The (101) surface of ULiN2 (No. 141) (terminated by Li over N) was studied in r2SCAN, where its isotropic surface stress f (tensile positive) equals 1.6 N/m.

The (110) surface of AgTeO5N (No. 60) (terminated by Ag over 2 O) was studied in r2SCAN, where its isotropic surface stress f (tensile positive) equals 0.1 N/m.

The (131) surface of Fe5B6 (Cmmm) (ending in B over Fe2B2) was studied in r2SCAN, where its isotropic surface stress f (tensile positive) equals 3.8 N/m.

Within r2SCAN+U, the (001) surface of trirutile-type NiSb2O6 (terminated by half a layer of NiO2 over SbO2) is found to have an isotropic surface stress f (tensile positive) of -0.6 N/m.

The (001) surface of GaAuV (No. 129) (terminated by Au over Ga) was studied in r2SCAN, where its isotropic surface stress f (tensile positive) equals -0.7 N/m.

Within r2SCAN, the (001) surface of V8GaC4 (C2/m) (ending in half a plane of Ga over V) is found to have an isotropic surface stress f (tensile positive) of 1.3 N/m.

Within r2SCAN, the (011) surface of Zr2TiN (Immm) (ending in half a plane of Ti over Zr) is found to have an isotropic surface stress f (tensile positive) of 1.9 N/m.

Within r2SCAN, the (110) surface of V5Si3 (No. 140) (terminated by half a layer of Si over 2 V) is found to have an isotropic surface stress f (tensile positive) of 3.7 N/m.

Within r2SCAN+rVV10, the (11-24) surface of AuCuBa2Sb2 (No. 187) (terminated by AuCuBa2Sb2 over AuCuBa2Sb2) is found to have an isotropic surface stress f (tensile positive) of 0.4 N/m.

The (112) surface of Ir2ThSi2 (No. 129) (terminated by IrSi over Th2Ir2Si2) was studied in r2SCAN, where its isotropic surface stress f (tensile positive) equals 1.5 N/m.

Within r2SCAN, the (001) surface of TaYN2 (No. 62) (terminated by half a layer of N over Ta, Y, N, N, Y, Ta, 2 N and Ta) is found to have an isotropic surface stress f (tensile positive) of -2.3 N/m.

Within r2SCAN, the (110) surface of tetragonal YbC2 (terminated by YbC2 over YbC2) is found to have an isotropic surface stress f (tensile positive) of 0.8 N/m.